First-principles data

CdTe [F4̄3m] (in tension along [211], other stresses relaxed) was studied in RPBE (remark: the same calculation in r2SCAN missed its lab check), where its ideal tensile strength (ITS, first local maximum in true stress) equals 4.21 GPa.
CMo₂ [Pbcn] (ζ-Fe2N-type structure, axes a < c < b, in tension along [010], other stresses relaxed) was studied in RPBE (remark: the same calculation in r2SCAN missed its lab check; the functionals may not fail in the same way; in r2SCAN an instability sets in before the peak), where its ideal tensile strength (ITS, first local maximum in true stress) equals 32.6 GPa.
HfO₂ [Pca2₁] (polar orthorhombic structure, axes b < c < a, in tension along [100], other stresses relaxed) was studied in RPBE (remark: the same calculation in r2SCAN missed its lab check; the functionals may not fail in the same way; the crystal gives way abruptly), where its ideal tensile strength (ITS, first local maximum in true stress) equals 3.07 GPa.
O₂Ru [P4₂/mnm] (rutile-type structure, in tension along [110], other stresses relaxed) was studied in RPBE (remark: the same calculation in r2SCAN missed its lab check; in r2SCAN an instability sets in before the peak; the crystal gives way abruptly), where its ideal tensile strength (ITS, first local maximum in true stress) equals 21.2 GPa.
B₂Zr [P6/mmm] (AlB2-type structure, in tension along [10-10], other stresses relaxed) was studied in DFT (r2SCAN) (remark: this method missed its lab check), where its ideal tensile strength (ITS, first local maximum in true stress) equals 30.8 GPa and its ideal strength normalized by Young's modulus equals 0.057.
Within DFT (PBEsol), an ordered alloy formed by replacing 1 out of every 16 Mo atoms with Mn in Mo [Im3̄m] (neutral Mo15Mn cell of symmetry Pm-3m, in tension along [100], other stresses relaxed) (remark: not checked against measurements; may be of another magnetic state; earlier instabilities weren't tested) is found to have an ideal tensile strength (ITS, first local maximum in true stress) of 26.8 GPa, a critical engineering strain εc at peak tensile stress of 12.5 % and a relative change in ideal tensile strength (ITS) compared with the undoped material of -11.1 %.
AlAs [F4̄3m] (in tension along [221], other stresses relaxed) was studied in DFT (r2SCAN) (remark: this method missed its lab check), where its ideal tensile strength (ITS, first local maximum in true stress) equals 15.2 GPa and its ideal strength normalized by Young's modulus equals 0.118.
CW [P6̄m2] (WC-type structure, under a constant hydrostatic tension of 2 GPa, in tension along [2-1-10], other stresses relaxed, stress and strain counted from the hydrostatic state) was studied in DFT (r2SCAN) (remark: not checked against measurements), where its ideal tensile strength (ITS, first local maximum in true stress) equals 67.9 GPa and its critical engineering strain εc at peak tensile stress equals 25 %.
InN [P6₃mc] (wurtzite structure, in tension along [0001], other stresses relaxed) was studied in RPBE (remark: the same calculation in r2SCAN missed its lab check), where its ideal tensile strength (ITS, first local maximum in true stress) equals 18.2 GPa.
An ordered alloy with Ag on 1 of 16 Cu sites in Cu [Fm-3m] (neutral Cu15Ag cell of symmetry Im-3m, in tension along [110], other stresses relaxed) was studied in DFT (PBEsol) (remark: not checked against measurements; earlier instabilities weren't tested), where its ideal tensile strength (ITS, first local maximum in true stress) equals 5.05 GPa, its critical engineering strain εc at peak tensile stress equals 7.5 % and its relative change in ideal tensile strength (ITS) compared with the undoped material equals -11.0 %.
Within DFT (r2SCAN), CdSe [P6₃mc] (wurtzite structure, in tension along [2-1-10], other stresses relaxed) (remark: this method missed its lab check) is found to have an ideal tensile strength (ITS, first local maximum in true stress) of 5.16 GPa and an ideal strength normalized by Young's modulus of 0.121.
Within DFT (r2SCAN), a perfect crystal of fcc Ir (pulled normal to (331) at 0 K with the lateral lattice held and no shear, in its smallest cell, which allows no slip) (remark: not checked against measurements) is found to have an ideal tensile strength σ_max (peak normal stress) of 47.3 GPa.
Within DFT (PBEsol), NZr [Fm3̄m] (in tension along [110], other stresses relaxed) (remark: the same calculation in r2SCAN missed its lab check; in r2SCAN an instability sets in before the peak) is found to have an ideal tensile strength (ITS, first local maximum in true stress) of 49.4 GPa.
Al₂MgO₄ [Fd3̄m] (spinel structure, in tension along [100], other stresses relaxed) was studied in DFT (r2SCAN) (remark: this method missed its lab check; in r2SCAN an instability sets in before the peak), where its ideal tensile strength (ITS, first local maximum in true stress) equals 26.1 GPa and its ideal strength normalized by Young's modulus equals 0.153.
Hf [P6₃/mmc] (in tension along [10-10], other stresses relaxed) was studied in RPBE (remark: the same calculation in r2SCAN missed its lab check; in r2SCAN an instability sets in before the peak), where its ideal tensile strength (ITS, first local maximum in true stress) equals 11.9 GPa.
Within HSE06 on r2SCAN+rVV10 geometries, MoS₂ [P6₃/mmc] (2H polytype, in tension along [10-10], other stresses relaxed) (remark: the same calculation in r2SCAN+rVV10 missed its lab check) is found to have an ideal tensile strength σIT at the strain of peak r2SCAN+rVV10 stress of 26.5 GPa.